Computed values

[MACE-MPA-0 (machine-learned potential)] BiRhLaO₆ (space group P312): bulk modulus = 115 GPa
[PET-OMAD-S (machine-learned potential)] zinc-blende AlP (space group F-43m), +2% uniaxial strain along [110]: ΔE vs. the undeformed cell = 2.739 meV atom⁻¹, uniaxial normal stress (compression negative) = 2.177 GPa